Calculated properties

Formula  Symmetry  Case  Theory  Remark  Result
ordered Ga₀.₈Al₀.₂N  I4̄m2  -0.75% biaxial strain in the (100) plane  DFT (PBE)  -  c lattice constant 22.39 Å; theoretical density 5.471 g/cm^3; avg. NN distance rNN 1.941 Å; minimum distance from N to its nearest neighbors 1.902 Å; maximum first-shell bond length around nitrogen 1.969 Å; perpendicular strain ε⊥ along the (100) normal 0.400 %
SnBiSbTe₄  -  atomically thin sheet  r2SCAN meta-GGA  doubtful  ionization potential 5.19 eV